DFT results

| compound | method | remark | reaction energy at infinite separation of the adsorbed species [eV] |
|---|---|---|---|
| NCCN* → 2 CN* on Ru(10-15) | RPBE//rev-vdW-DF2 | not checked against measurements | -2.02 |
| *CH3CH(CH2)OH → *CH3C(CH2)OH + *H over Mo(110) | optB88-vdW//rev-vdW-DF2 | not checked against measurements | -0.45 |